DFT results

With r²SCAN ΔSCF on r²SCAN+rVV10 geometries, we obtain for a surface Cu atom (bonded to O, and to C, O and Mo of the adsorbate; 0.7 Å below the adsorbate-free surface's top heavy atom) beside intact adsorbed Mo(CO)6 on clean Cu2O(111) slab (coverage 0.81 per nm²) (remark: its lab check passed, but had no case like this; another termination may be more stable; the surface is metastable, as it has a lower form; partly dissociated, with a bond stretched by over 18%; includes a rearrangement of the slab; a bond of the surface opens; less sure for a transition metal in a compound) a core-level Cu 2p3/2 binding-energy shift (relative to the substrate's own line) of 0.68 eV, an initial-state part of the Cu 2p3/2 shift (relative to the substrate's own line) of 0.54 eV and a final-state (screening) part of the Cu 2p3/2 shift (relative to the substrate's own line) of 0.14 eV.